Simulation summary

According to GGA-PBEsol, a BaSnF6(001) slab [Fm-3m] (d_slab = 9.1 Å) has a specific surface energy of 0.2 J/m².

At the GGA-PBEsol level, a Zr5In3(110) slab [Fmmm] (d_slab = 5.1 Å) shows a specific surface energy of 1.5 J/m².

According to PET-OMat-S (machine-learned potential), the (010) surface of TiTaMo4 [Cmmm] (4.8 Å film) has a specific surface energy of 3.4 J/m².

At the GGA-PBEsol level, a Ta2RuFe3(10-10) slab [P63/mmc] (d_slab = 4.1 Å) shows a specific surface energy of 3.3 J/m².